[r²SCAN + transition-state theory with r²SCAN vibrations] HfSi (space group Pnma), hafnium–silicon divacancy (remark: this method missed its lab check on diffusion in compounds): log10 of the defect's own diffusion coefficient in cm²/s at 300 °C (along b) = -18.0
[r²SCAN + transition-state theory with r²SCAN vibrations] Ru2Si (space group Pnma), complex of one Si atom on an Ru site and one Ru vacancy (remark: this method missed its lab check on diffusion in compounds; a lower path may exist): log10 of the defect's own diffusion coefficient in cm²/s at 300 °C (along a) = -15.4
[PBEsol + transition-state theory with r²SCAN vibrations] the Cu adatom on Al/Cu-terminated C2/m CuAl(20-1), top atoms shifted to the lowest form found in the cut's own cell, cell with β = 125° (remark: the same calculation in r2SCAN missed its lab check on pure metals' adatoms; this form of the face wouldn't be stable in equilibrium): log10 of the defect's own diffusion coefficient in cm²/s at 300 °C (along [0-10]) = -8.0, log10 of the surface mass-transport diffusivity δD in cm³/s at 100 °C (along [0-10], stoichiometric crystal) = -27.8, log10 of the surface mass-transport diffusivity δD in cm³/s at 300 °C (along [0-10], stoichiometric crystal) = -21.7, log10 of the surface mass-transport diffusivity δD in cm³/s at 400 °C (along [0-10], stoichiometric crystal) = -20.0
[RPBE + transition-state theory with r²SCAN vibrations] HfAl (space group Cmcm), hafnium–aluminum divacancy (remark: the same calculation in r2SCAN missed its lab check on diffusion in compounds; a lower path may exist): log10 of the defect's own diffusion coefficient in cm²/s at 300 °C (along b) = -20.2
[r²SCAN + transition-state theory with r²SCAN vibrations] Si adatom on the Ir/Si-terminated (010) surface of MnP-type IrSi, ideal cut (remark: this method missed its lab check on pure metals' adatoms; the perfect crystal would probably distort at 0 K; this ideal face wouldn't be stable in equilibrium; the crystal distorts easily, so it may depend on the cell): log10 of the defect's own diffusion coefficient in cm²/s at 300 °C (across [100]) = -10.6
[RPBE + transition-state theory with r²SCAN vibrations] vacant Ru site on the Al/Ru-terminated (112) facet of Ru2Al3 (structure type Os2Al3), ideal cut, lowest-energy termination (remark: the same calculation in r2SCAN missed its lab check on pure metals' adatoms; this ideal face wouldn't be stable in equilibrium; uses lower magnetic states in which it wasn't relaxed): log10 of the defect's own diffusion coefficient in cm²/s at 300 °C (along [-110]) = -19.6
[RPBE + transition-state theory with r²SCAN vibrations] Al3Ta (space group I4/mmm), complex of one Ta atom on an Al site and one Al vacancy, D022 structure (remark: the same calculation in r2SCAN missed its lab check on diffusion in compounds): log10 of the defect's own diffusion coefficient in cm²/s at 300 °C (in the basal plane) = -14.4
[RPBE + transition-state theory with r²SCAN vibrations] Ca surface vacancy on C15 Al2Ca(311) (Ca-terminated), ideal cut, lowest-energy termination (remark: the same calculation in r2SCAN missed its lab check on pure metals' adatoms; its lowest form is Al vacancy plus Al on Ca's site; a lower path may exist; this ideal face wouldn't be stable in equilibrium): log10 of the defect's own diffusion coefficient in cm²/s at 300 °C (along [0-11]) = -11.7, log10 of the surface mass-transport diffusivity δD in cm³/s at 100 °C (along [0-11], stoichiometric crystal) = -35.8, log10 of the surface mass-transport diffusivity δD in cm³/s at 300 °C (along [0-11], stoichiometric crystal) = -27.1, log10 of the surface mass-transport diffusivity δD in cm³/s at 400 °C (along [0-11], stoichiometric crystal) = -24.7
[RPBE + transition-state theory with r²SCAN vibrations] Al5Mo (space group R-3c), complex of one Mo atom on an Al site and one Al vacancy (remark: the same calculation in r2SCAN missed its lab check on diffusion in compounds): log10 of the defect's own diffusion coefficient in cm²/s at 300 °C (in the basal plane) = -15.7
[RPBE + transition-state theory with r²SCAN vibrations] Al3Zr (space group Pm-3m), Zr_i (remark: the same calculation in r2SCAN missed its lab check on diffusion in compounds): log10 of the defect's own diffusion coefficient in cm²/s at 300 °C = -17.1
[r²SCAN + transition-state theory with r²SCAN vibrations] Al vacancy on Al-terminated D513 Ni2Al3(10-10), ideal cut, lowest-energy termination (remark: this method missed its lab check on pure metals' adatoms): log10 of the defect's own diffusion coefficient in cm²/s at 300 °C (across [010]) = -19.2, log10 of the surface mass-transport diffusivity δD in cm³/s at 100 °C (across [010], stoichiometric crystal) = -49.0, log10 of the surface mass-transport diffusivity δD in cm³/s at 300 °C (across [010], stoichiometric crystal) = -34.7, log10 of the surface mass-transport diffusivity δD in cm³/s at 400 °C (across [010], stoichiometric crystal) = -30.7
[PBEsol + transition-state theory with r²SCAN vibrations] Ta2Si (space group I4/mcm), V_Ta (remark: the same calculation in r2SCAN missed its lab check on diffusion in compounds): log10 of the defect's own diffusion coefficient in cm²/s at 300 °C (in the basal plane) = -28.0
[PBEsol + transition-state theory with r²SCAN vibrations] PdAl (space group P213), Al vacancy (remark: the same calculation in r2SCAN missed its lab check on diffusion in compounds): log10 of the defect's own diffusion coefficient in cm²/s at 300 °C = -10.7
[PBEsol + transition-state theory with r²SCAN vibrations] Al vacancy on the Al-terminated (101) surface of I4/mmm Al4Ca, ideal cut, lowest-energy termination (remark: the same calculation in r2SCAN missed its lab check on pure metals' adatoms; the barrier is too low for transition-state theory; this ideal face wouldn't be stable in equilibrium): log10 of the defect's own diffusion coefficient in cm²/s at 300 °C (along [010]) = -2.2, log10 of the surface mass-transport diffusivity δD in cm³/s at 100 °C (along [010], stoichiometric crystal) = -11.2, log10 of the surface mass-transport diffusivity δD in cm³/s at 300 °C (along [010], stoichiometric crystal) = -10.2, log10 of the surface mass-transport diffusivity δD in cm³/s at 400 °C (along [010], stoichiometric crystal) = -9.9
[r²SCAN + transition-state theory with r²SCAN vibrations] Re2Al (space group I4/mmm), complex of one Re atom on an Al site and one Al vacancy (remark: this method missed its lab check on diffusion in compounds; uses lower magnetic states in which it wasn't relaxed): log10 of the defect's own diffusion coefficient in cm²/s at 300 °C (in the basal plane) = -32.4
[r²SCAN + transition-state theory with r²SCAN vibrations] the Al adatom on Al-terminated CsCl-type RuAl(111), ideal cut, lowest-energy termination (remark: this method missed its lab check on pure metals' adatoms; this ideal face wouldn't be stable in equilibrium; uses lower magnetic states in which it wasn't relaxed): log10 of the defect's own diffusion coefficient in cm²/s at 300 °C = -10.4
[RPBE + transition-state theory with r²SCAN vibrations] Sc adatom on Al-terminated L12 Al3Sc(110), ideal cut, lowest-energy termination (remark: the same calculation in r2SCAN missed its lab check on pure metals' adatoms; its lowest form is Sc on Al's site plus Al adatom; uses lower magnetic states in which it wasn't relaxed): log10 of the defect's own diffusion coefficient in cm²/s at 300 °C (across [001]) = -10.6, log10 of the surface mass-transport diffusivity δD in cm³/s at 100 °C (across [001], stoichiometric crystal) = -31.0, log10 of the surface mass-transport diffusivity δD in cm³/s at 300 °C (across [001], stoichiometric crystal) = -23.4, log10 of the surface mass-transport diffusivity δD in cm³/s at 400 °C (across [001], stoichiometric crystal) = -21.3
[r²SCAN + transition-state theory with r²SCAN vibrations] Al-site vacancy at the Al/Rh-terminated surface of the CsCl-type RhAl(211) slab, ideal cut (remark: this method missed its lab check on pure metals' adatoms; this ideal face wouldn't be stable in equilibrium): log10 of the defect's own diffusion coefficient in cm²/s at 300 °C (along [01-1]) = -16.4, log10 of the surface mass-transport diffusivity δD in cm³/s at 100 °C (along [01-1], stoichiometric crystal) = -48.1, log10 of the surface mass-transport diffusivity δD in cm³/s at 300 °C (along [01-1], stoichiometric crystal) = -34.5, log10 of the surface mass-transport diffusivity δD in cm³/s at 400 °C (along [01-1], stoichiometric crystal) = -30.8
[PBEsol + transition-state theory with r²SCAN vibrations] Ni5Al3 (space group Cmmm), nickel–aluminum divacancy, with the a axis shorter than b (remark: the same calculation in r2SCAN missed its lab check on diffusion in compounds; a lower path may exist): log10 of the defect's own diffusion coefficient in cm²/s at 300 °C (along a) = -16.2
[RPBE + transition-state theory with r²SCAN vibrations] Mo5Si3 (space group I4/mcm), V_Si (remark: the same calculation in r2SCAN missed its lab check on diffusion in compounds): log10 of the defect's own diffusion coefficient in cm²/s at 300 °C (along c) = -9.8
[PBEsol + transition-state theory with r²SCAN vibrations] RhSi (space group Pnma), Si on Rh's site paired with one Rh vacancy (remark: the same calculation in r2SCAN missed its lab check on diffusion in compounds; a lower path may exist): log10 of the defect's own diffusion coefficient in cm²/s at 300 °C (along c) = -26.4
[PBEsol + transition-state theory with r²SCAN vibrations] Ni adatom on Ni/Si-terminated δ-Ni2Si(001), ideal cut, lowest-energy termination (remark: the same calculation in r2SCAN missed its lab check on pure metals' adatoms; this ideal face wouldn't be stable in equilibrium): log10 of the defect's own diffusion coefficient in cm²/s at 300 °C (across [010]) = -12.1
[PBEsol + transition-state theory with r²SCAN vibrations] Pt2Si (space group I4/mmm), interstitial Si (remark: the same calculation in r2SCAN missed its lab check on diffusion in compounds): log10 of the defect's own diffusion coefficient in cm²/s at 300 °C (in the basal plane) = -13.2
[RPBE + transition-state theory with r²SCAN vibrations] ZrAl (space group Cmcm), V_Al (remark: the same calculation in r2SCAN missed its lab check on diffusion in compounds): log10 of the defect's own diffusion coefficient in cm²/s at 300 °C (along c) = -10.6